Calculated properties

hybrid DFT (HSE06) gives SrTaNiAs2 [F222, No. 22] a calculated E_gap of 0.0 eV.
DFT (PBEsol) gives Ba8Mg2InSn [I4/mmm, No. 139] a calculated E_gap of 0.0 eV.
DFT (PBEsol) predicts that Pu2SeS [P4/mmm, No. 123] has a calculated E_gap of 0.0 eV.
hybrid DFT (HSE06) gives the (110) face of Sc5NiAg4 [P4/mmm, No. 123] (9.3 Å slab) a calculated E_gap of 0.0 eV.